Simulation summary

compound, symmetry, case, theory, remark, result
monoclinic HfO₂, P2₁/c, "substitutional Si on the Hf site neighboring substitutional W on the Hf site (Si_Hf–W_Hf), defect charge of +2", r2SCAN, -, Bader partial charge q on one hafnium atom lying 3.0 Å from the defect center 2.68 e; Bader partial charge q on one oxygen atom lying 3.1 Å from the defect center -1.19 e; Bader partial charge q on one oxygen atom lying 3.3 Å from the defect center -1.29 e; Bader partial charge q on one oxygen atom lying 3.5 Å from the defect center -1.47 e; Bader partial charge q on one oxygen atom lying 3.6 Å from the defect center -1.24 e; Bader partial charge q on one oxygen atom lying 3.7 Å from the defect center -1.19 e
CMo₂, Pbcn, "Hf diffusing by the vacancy mechanism, substituting for Mo, with an Mo vacancy partner, cell setting a < c < b", r2SCAN, -, Bader atomic charge of hafnium in the transition-state configuration 1.67 e; Hf magnetic moment at the saddle point 0 μB; transition-state relaxation volume 1.7 Å^3; shortest Hf–C separation in the transition-state geometry 2.17 Å
clean (0001) surface of hexagonal La₂O₃, -, "Hf atom (bonded to 4 Cl, and to O of the surface) of intact adsorbed HfCl4, adsorbate coverage of 0.83 per nm²", r2SCAN on r2SCAN+rVV10 geometries, -, Bader charge on Hf in the ground state 2.39 e
bare (111)-oriented aluminum surface, -, "Hf atom (bonded to 3 N and 5 C) of intact adsorbed HfCp(NMe2)3, adsorbate coverage of 0.91 per nm²", r2SCAN on r2SCAN+rVV10 geometries, -, Bader charge on Hf in the ground state 2.27 e
wurtzite AlN, P63mc, "Ge on Al's site next to Hf on Al's site, charge -2, atom: Hf with 4 N at 2.01 to 2.29 Å and 1 Ge at 2.47 Å, part of the defect", r2SCAN, -, ground-state Bader charge of Hf 1.87 e
"W(110), with half a layer of O in threefold hollows (2×1)", -, "Hf atom (in Cl3Hf; bonded to 3 Cl, and to 2 O of the surface) of reacted HfCl4 (split into Cl3Hf (on O and W) and Cl (on W)), coverage 0.88 per nm²", r2SCAN on r2SCAN+rVV10 geometries, other products may be lower, Bader charge on Hf in the ground state 2.35 e; q_Bader(Hf) with the core hole (hole charge included) 2.18 e; extra electrons in the adsorbate's Bader volumes with the core hole relative to the ground state (overestimate of charge transfer) 0.95